Computed values

Task: estimate the r²SCAN result for LiRhSe₂ (R3̄m).
Answer: density 6.04 g/cm³, energy above competing phases 56 meV/atom and cohesive energy 3.83 eV/atom

Q: What does r²SCAN give for tetragonal Ruddlesden-Popper Hf₂O₇Sr₃?
A: The density is 6.89 g/cm³, the energy above competing phases is 26 meV/atom and the cohesive energy is 6.69 eV/atom.

Task: estimate the r²SCAN result for Al₃FePr₃Si₂ (P6̄2m).
Answer: density 5.35 g/cm³ and states at Fermi level 0.259 per eV per atom

Task: estimate the r²SCAN result for NO₄PSr₃ (Cc).
Answer: density 4.82 g/cm³, energy above competing phases 21 meV/atom and cohesive energy 5.46 eV/atom

Q: What does r²SCAN give for Li₂PtSi₃ (R3̄m)?
A: The density is 5.51 g/cm³, the cohesive energy is 4.15 eV/atom and the states at Fermi level is 0.289 per eV per atom.

Q: What does r²SCAN give for LuZrPd2 (P4/nmm)?
A: The density is 10.27 g/cm³, the energy above competing phases is 25 meV/atom, the cohesive energy is 5.34 eV/atom and the states at Fermi level is 0.52 per eV per atom.

Q: What does r²SCAN give for Ac₂O₄Zn (I4/mmm)?
A: The density is 8.62 g/cm³, the energy above competing phases is 77 meV/atom and the cohesive energy is 5.80 eV/atom.

Q: What does r²SCAN give for CsLi₂O₄V (Imm2)?
A: The density is 2.96 g/cm³, the energy above competing phases is 109 meV/atom and the cohesive energy is 4.88 eV/atom.

Q: What does r²SCAN give for MgO₂Rb₂ (Ibam)?
A: The density is 3.98 g/cm³, the energy above competing phases is 3 meV/atom and the cohesive energy is 3.60 eV/atom.

Q: What does r²SCAN give for tetragonal CaO₄W?
A: The density is 6.14 g/cm³, the energy above competing phases is -130 meV/atom and the cohesive energy is 6.43 eV/atom.
Experiment gives CaO4W (I41/a) a density of 6.1 g/cm³ (scheelite, synthetic).

Q: What does r²SCAN+rVV10 give for LuHSe (P-6m2)?
A: The density is 9.24 g/cm³, the energy above competing phases is -110 meV/atom and the cohesive energy is 4.80 eV/atom.

Task: estimate the optB86b-vdW result for Cu2GeI4 (C2/m).
Answer: density 5.51 g/cm³ and energy above competing phases 17 meV/atom